Computed values

Within r2SCAN+rVV10, tetragonal SrPdC4N4 (space group I4/m) is found to have a mean atomic volume of 19.8 Å^3/atom.
Within r2SCAN+rVV10, the (10-11) surface of RbDySe2 (space group R-3m) is found to have a surface formation energy of 0.62 J/m².
In experiments on BaBiO3 (orthorhombic), the density is 7.88 g/cm³. monoclinic barium bismuthate (space group Pm) was studied in r²SCAN, where its volumetric mass density equals 7.89 g/cm^3, its E_coh per atom equals 4.55 eV atom⁻¹ and its DOS(E_F) equals 0.04 per eV per atom.
orthorhombic RuSrSi2 (space group Cmcm) was studied in r²SCAN, where its formation enthalpy equals -0.59 eV atom⁻¹.
Within r2SCAN+rVV10, monoclinic Ac3SbAsN (space group P21/c) is found to have a mean atomic volume of 31.8 Å^3/atom.
The (100) surface plane of triclinic Cd4Mg3CaGe8N16 (space group P1) (against: water) was studied in HSE06, as a correction to r2SCAN+rVV10 (remark: from the mean of two faces 0.7 eV apart), where its HSE06-calculated ionization energy (IE) equals 6.06 eV and its depth of the HSE06 conduction band minimum below the vacuum level equals 3.01 eV.
h-ditungsten trinitride was studied in r2SCAN+rVV10, where its formation enthalpy equals -0.24 eV atom⁻¹.
cubic NiCo7 (space group Fm-3m) was studied in r²SCAN, where its B_0 equals 212 GPa.
Within r²SCAN, tetragonal HgY8La2N10 (space group I4/mmm) is found to have a total magnetic moment per atom of 0.00 Bohr magnetons per atom.
Within r²SCAN, monoclinic MgCa2Ba2Si2N6 (space group C2/c) is found to have an E_hull (compound itself excluded from the hull) of 30 meV atom⁻¹.
monoclinic V5B12 (space group C2/m) was studied in r²SCAN, where its modulus of elasticity in shear equals 254 GPa and its E-modulus equals 588 GPa.
Within r²SCAN, rhombohedral ZnNb5C4 (space group R3m) (NSP calculation) is found to have a volumetric mass density of 7.62 g/cm^3, an E_coh per atom of 6.98 eV atom⁻¹ and a DOS(E_F) of 0.436 per eV per atom.
Within r²SCAN, Lu2Ge2O7 (space group C2/m) is found to have a modulus of elasticity in shear of 56 GPa and an E-modulus of 148 GPa.
Rb5Ti4O6F9 (space group P-3m1) was studied in derived from HSE06, and from the study of self-trapping (r2SCAN, with the carrier's self-interaction removed), with any spin-orbit correction, where its calculated electron polaron level relative to the valence band maximum, with any spin-orbit correction to E_g equals 2.47 eV.
Within vdW-DF-cx, rhombohedral GaSiSe (space group R-3m) is found to have a mean atomic volume of 23.2 Å^3/atom.
Within r²SCAN, tetragonal Ru2Ba3O7 (space group I4/mmm) is found to have a mean atomic volume of 14.4 Å^3/atom.
Within r²SCAN, germanium-III is found to have a formation enthalpy of 0.18 eV atom⁻¹.
Within r²SCAN, the (310) surface plane of cubic Cu2Mg3 (space group P4132) (remark: on (310), next to Cu and Mg) is found to have a r2SCAN energy of H2 fragments coadsorbed on neighboring sites of -0.73 eV.
Within r2SCAN+rVV10, the (001) surface plane of tetragonal beryllium telluride (space group P42/mnm) is found to have a surface formation energy of 0.49 J/m².
Within a learned potential, on slabs that it relaxed and DFT didn't, hexagonal NiCaO3 (space group P6322) is found to have an average surface energy of the equilibrium crystal shape from slabs relaxed with a machine-learned potential rather than DFT of 1.11 J/m², a relative area of the predominant {hkl} family on the equilibrium crystal shape (ECS), from MLIP-optimized slabs without DFT reoptimization of 64 %, a flatness of the Wulff polyhedron based on surface slabs relaxed only with a machine-learned force field of 1, an elongation of the equilibrium crystal shape from slabs relaxed with a machine-learned potential rather than DFT of 1.91 and a Wulff particle sphericity Ψ (surface slabs relaxed by a machine-learning force field, not DFT) of 0.88.
Within r2SCAN+rVV10, the (11-20) surface plane of rhombohedral Sn3Na4GeP4 (space group R3m) is found to have a surface formation energy of 0.81 J/m².
Within HSE, triclinic Zn15Mg3Ge2F40 (space group P1) is found to have a calculated bandgap energy of 4.44 eV.
Within r2SCANh, triclinic Nb5ScMg5SiO21 (space group P1) is found to have a mean atomic volume of 12.4 Å^3/atom.
Within HSEsol, triclinic In15Ba24SbP32 (space group P1) is found to have a mean atomic volume of 29.4 Å^3/atom.